Calculated properties

ZrSiPo [P4/nmm], spin-orbit: if heavy / the Boltzmann equation for a metal (r2SCAN, scaled by Ziman's formula, with PBEsol's spin-orbit correction) / Ziman resistivity ρe-ph at T = 77 K (r²SCAN plus SOC correction, if any): 4.25 uOhm cm
Y3ScO6 [R-3], temperature: 300, mass of: Y, mass: 164.9 / Boltzmann equation in r2SCAN, with Y's mass set to 164.9 / off-diagonal share of the phonon thermal conductivity at room temperature from r2SCAN Boltzmann transport with one atomic species assigned a different mass: 3.23 % / r2SCAN BTE 4ph share of heat-carrying phonon scattering at room temperature with mass substitution on one element: 2.2 % / Λ50 at room temperature (phonon BTE, r2SCAN, mass of one element changed): 133.5 nm / r2SCAN phonon thermal conductivity in the a direction at room temperature from Boltzmann transport theory with one element's mass artificially altered: 11.91 W m-1 K-1 / phonon thermal conductivity along the b axis at room temperature from r²SCAN Boltzmann transport calculations with the mass of one atomic species modified: 11.91 W m-1 K-1 / phonon thermal conductivity in the c direction at room temperature from the BTE with r2SCAN force constants and one element assigned a different mass: 10.38 W m-1 K-1
(100)-oriented TlCl surface [Pm-3m] / r²SCAN / surface formation energy: 0.18 J/m²
BaSr3O4 [Pm-3m] / r²SCAN / D_calc: 5.26 g/cm3 / E_compound − E_competing phases: 43 meV/atom / E_coh: 5.23 eV per atom
Mg2HgS3 [Fdd2] / r2SCAN+rVV10 / lattice contribution to the thermal conductivity at room temperature, maximized over direction (Boltzmann equation, r2SCAN functional): 1.70 W m-1 K-1
ZnInAlO4 [Cmcm] / r2SCAN with independent particles and HSE06's gap / constringence: 36.6 / polarization-dependent absorption edge shift: 0.79 eV / high-frequency dielectric constant ε∞ in the independent-particle approximation: 3.39 / maximum theoretical power conversion efficiency (PCE) of a solar absorber layer 500 nm thick: 0.2 % / linear absorption coefficient at a wavelength of 589 nm: 0.00 per μm
Ga5As3Se3 [Pmm2] / r²SCAN / bulk modulus K: 51 GPa
YGe2 [Cmcm] / r²SCAN / magnetization M: 0.00 μB per atom
Zr2CuSb3 [P-4m2] / r²SCAN / ΔEf: -0.53 eV per atom
Ti4Zn2O [C2/m] / r2SCAN, from the optical spectrum / free-carrier plasma energy: 2.35 eV
CaTi3N4 [R-3m] / anisotropic Eliashberg theory in r2SCAN / anisotropic Migdal–Eliashberg critical temperature Tc calculated with r²SCAN: 4.5 K
Ag2CdSnTe3Se [Cm], temperature: 300 / Boltzmann equation in PBEsol / average phonon linewidth-to-frequency ratio at room temperature from the Boltzmann transport equation with PBEsol: 5.23 % / relative contribution of phonon coherences to the lattice thermal conductivity at room temperature (BTE, PBEsol): 6.83 %
Ga4GeS4 [Pa-3] / HSE / magnetization M: 0.00 μB per atom
NaMg2F5 [Cmcm] / r²SCAN / modulus of rigidity (G): 27 GPa / Young's modulus: 73 GPa
Ni3Si [Pm-3m] / r2SCAN+rVV10 / V/N: 10.3 Å³/atom
Ca3Al2P4 [C2/c] / r²SCAN / lattice contribution to the thermal conductivity at room temperature, maximized over direction (Boltzmann equation, r2SCAN functional): 2.94 W m-1 K-1